First-principles data

Formula  Space group  Case  Theory  Remark  ρ_res [micro-ohm cm]  Specific residual resistivity of the defects ρ_0/c [μΩ cm per % of sites]
W2N  I4_1/amd  random substitution of nitrogen by carbon, 3.1 defects per 100 lattice sites, i.e. 9% of the N sublattice, static lattice, directionally averaged  PBEsol + Kubo-Greenwood  not checked against measurements; the extrapolation to zero broadening is over 20% unsure; may be somewhat high, as the method gives the perfect crystal a resistivity too  10.0  3.2